VSbO₅(1 0 0) (C2/c), O termination above O and VSbO, from the bulk band edges by r2SCAN meta-GGA -> electron affinity χ 6.30 eV
AuOF (R3̄), point defect S_F by r2SCAN with HSE06 band edges -> zero-phonon line for hole capture in charge state -1 3.07 eV, reorganisation energy λ for hole capture by a centre of charge -1 0.14 eV, mean phonon energy Eph for capture of a hole by the -1 charge state 38 meV, lower bound to the Huang-Rhys S factor for hole capture at a centre in charge state -1 3.8, classical NMP hole-capture barrier (initial charge state -1) 14.90 eV, PL band maximum ħω_max for radiative capture of a VBM hole in charge state -1 2.92 eV
TmOI (P4/nmm), point defect V_Tm by r2SCAN+rVV10 with HSE06 band edges (remark: further charges may be stable) -> non-4f unpaired-electron count for net charge -2 1, non-4f unpaired-electron count for net charge -3 0.00
Ni2GeSi (Pmn21), (001) surface, ending in Si over Ni and, on the other side, ending in Ge over Ni by r2SCAN meta-GGA -> mean surface energy γ 1.67 J/m2, average tensile surface stress (τ11 + τ22)/2 0.7 N/m
MoPt3Si4 (Pnma), (100) surface, ending in 0.5 Pt (out of MoPt3) over 0.5 Si (out of 2 Si), 1.5 Si (out of 2 Si), MoPt2.5 (out of MoPt3) and 2 Si by r2SCAN meta-GGA -> work function Φ 4.93 eV
Na₂LuMoO₄(PO₄) (Ibca), point defect V_Lu by r2SCAN with HSE06 band edges (remark: further charges may be stable) -> number of unpaired electrons in the +2 charge state 1, number of unpaired electrons in the +1 charge state 2, number of unpaired electrons in the -2 charge state 1, number of unpaired electrons in the -3 charge state 0.00
ScNi₂Si₂(0 0 1) (I4/mmm), Si termination above 2 Ni by r2SCAN meta-GGA -> work function Φ 4.50 eV
α-quartz SiO2 (P3221), S on O's site next to interstitial H by HSE06 hybrid DFT (remark: the host may rearrange around S_O–H_i(+2)) -> total magnetic moment in charge state +2 1 μ_B